Computed values

| compound | space group | system | method | density of states within about 0.2 eV of the Fermi energy [states/eV per atom] |
|---|---|---|---|---|
| ScAg2 | I4/mmm | - | DFT-LDA | 0.433 |
| BiSnSbSe4 | R3m, no. 160 | +2% [0001] uniaxial strain | revTPSS | 0.439 |